When the 197Au Mössbauer spectrum of C16H16Au2Cl4CuN10 (C2/m) is calculated with r²SCAN+rVV10, the electric quadrupole splitting at the gold nucleus is -5.00 mm/s, the principal EFG component V_zz at the Au site is -46.1 ×10²¹ V/m² and the η_Q(Au) is 0.36.

When tetragonal SrLaBi (P4/nmm) is calculated with r²SCAN+rVV10, the ω_p is 2.31 eV, the Fermi velocity v_F (rms) is 3.70 ×10⁵ m/s and the current spin polarisation P is -79 %.

When a Co-on-Hf substitution in melt-quenched amorphous HfO (atomic ratio Hf:O = 33.3:66.7) is calculated with DFT-HSE06 (remark: this method failed its lab check; a learned potential made the glass), the standard deviation over sites of the -1/-2 transition level above the valence band edge is 0.39 eV and the standard deviation over sites of the -2/-3 transition level above the valence band edge is 0.29 eV.

When tetragonal Mn6AlGe (P4/mmm) is calculated with DFT-r2SCAN, the interconnect figure of merit ρλ is 18.0 ×10⁻¹⁶ Ω m², the largest intraband plasma frequency is 3.23 eV and the ρ × λ (best axis) is 15.6 ×10⁻¹⁶ Ω m².

We ran r²SCAN+rVV10 on orthorhombic CsHg2AlSe4 (I222) and found that its principal EFG component V_zz at the Hg site is -63.8 ×10²¹ V/m² and its η_Q(Hg) is 0.03.

We ran r²SCAN+rVV10 on SrAuScTe3 (P21/m) and found that its principal EFG component V_zz at the Au site is 7.71 ×10²¹ V/m² and its η_Q(Au) is 0.73.

We ran DFT-r2SCAN on tetragonal Y2Rh2Au (P4/mbm) and found that its size of the Au NMR quadrupolar coupling C_Q is 466 MHz and its Au NQR frequency ν_NQR (highest line) is 233 MHz.

When cubic HfFe (Pm-3m) is calculated with DFT-r2SCAN (remark: The state that began with all its spins parallel has lost its moments, and lies 14 meV per spin above this order in r2SCAN, which is far less than parallel spins do in the model. So its spins don't follow the model, and none of these values can be relied on), the mean spins by Hirshfeld partitioning (Fe) is 0.92 μB.

When Al0.5625Ga0.4375N/In0.3125Al0.625Ga0.0625N grown on GaN(0001) is calculated with HSE06 with spin–orbit coupling (remark: this method failed a lab check: barrier for holes), the valence band offset of Al0.5625Ga0.4375N with respect to In0.3125Al0.625Ga0.0625N is -0.185 eV.

We ran DFT-r2SCAN on the 193Ir Mössbauer spectrum of Th7Ir3 (P63mc) and found that its electric quadrupole splitting at the iridium nucleus is 3.89 mm/s, its principal EFG component V_zz at the Ir site is 24.1 ×10²¹ V/m² and its η_Q(Ir) is 0.55.

When tetragonal MoPdPt6 (P4/mmm) is calculated with DFT-r2SCAN, the size of the Pd NMR quadrupolar coupling C_Q is 11.3 MHz and the Pd NQR frequency ν_NQR (highest line) is 3.39 MHz.

When trigonal TlAs2O6 (P-31m) is calculated with DFT-r2SCAN, the h⁺ polaron eff. mass is 4.5 m_0.

We ran DFT-r2SCAN on low-cristobalite AlPO4 (C222_1) and found that its powder SHG coefficient is 0.09 pm/V, its maximum second-order NLO coefficient d for co-polarized fundamental and SH waves is 0.12 pm/V and its Miller's rule coefficient Δ is 0.058 pm/V.

We ran r²SCAN with spin–orbit coupling on orthorhombic Ni2Pd2Cu (Cmmm) and found that its Pd orbital moment for magnetization along the a axis is 0.021 μ_B.

We ran DFT-r2SCAN on Mn3As (I4/mmm) and found that its spontaneous magnetization is 0.55 T and its degree of spin polarisation at the Fermi energy is -24 %.

We ran DFT-r2SCAN on the 197Au Mössbauer spectrum of Sc5AuGa4 (P4/mmm) and found that its electric quadrupole splitting at the gold nucleus is -0.08 mm/s, its principal EFG component V_zz at the Au site is -0.71 ×10²¹ V/m² and its η_Q(Au) is 0.00.

When rhombohedral RhPdPt2 (R-3m) is calculated with DFT-r2SCAN, the principal EFG component V_zz at the Pt site is 2.54 ×10²¹ V/m² and the η_Q(Pt) is 0.00.

When monoclinic Ba4AuAsI2 (P2/m) is calculated with r²SCAN+rVV10, the formation enthalpy is -1.44 eV/atom.

We ran DFT-r2SCAN on orthorhombic Li2PO2N (Cmc2_1) and found that its upper bound on the polarization switching barrier is 224 meV/atom, its polar well depth ΔE per atom (upper bound) is 224 meV/atom, its upper bound on the ideal switching field is 72.0 MV/cm and its nonpolar reference energy per atom above the polar state is 224 meV/atom.

When CB electrons in trigonal Bi4GeSe7 (P-3m1) is calculated with r²SCAN with spin–orbit coupling (remark: The undoped crystal's own electrons and holes change the coefficient by 10 μV/K or more up to 10¹⁸ per cm³ at 300 K, up to 10¹⁹ at 600 K and up to 10¹⁹ at 900 K, and the second set's often at heavier doping and lower temperature too. Those values hang on the gap, and on giving electrons and holes the same relaxation time. r2SCAN usually makes a gap too narrow. HSE06 gives these bands a gap of 0.23 eV), the largest ratio of power factor to scattering time at 900 K is 13 ×10¹⁰ W/(m K² s).

When orthorhombic CoPd5Pt6 (Immm) is calculated with r²SCAN with spin–orbit coupling, the orbital magnetic moment of cobalt with spins along the b axis is 0.086 μ_B and the Co orbital moment for magnetization along the a axis is 0.053 μ_B.

When tetragonal MnFeAlSi (I-4m2) is calculated with r²SCAN with spin–orbit coupling, the orbital magnetic moment of manganese with spins along c is 0.018 μ_B, the orbital magnetic moment of iron with spins along c is 0.046 μ_B, the Mn orbital moment for magnetization along the a axis is 0.021 μ_B and the Fe orbital moment for magnetization along the a axis is 0.049 μ_B.

We ran DFT-r2SCAN on the 193Ir Mössbauer parameters of orthorhombic Sc3Ir2Ga9 (Immm) and found that its electric quadrupole splitting at the iridium nucleus is -1.55 mm/s, its principal EFG component V_zz at the Ir site is -9.10 ×10²¹ V/m² and its η_Q(Ir) is 0.80.

When tetragonal YCo2NiB (P4/mmm) is calculated with r²SCAN with spin–orbit coupling, the m_orb(Co) for M ∥ [1 −1 0] is 0.045 μ_B.